Simulation summary

compound; space group; theory; formation energy [eV/atom]
Ti3Te2; I4/mmm; r2SCAN; -0.63
Sm3GaO6; Cmc21; r2SCAN; -3.37
Mg2ScSbO6; R3; r2SCAN; -2.75
tetragonal Li6Si2O7 (lithium pyrosilicate); No. 113; r2SCAN; -2.61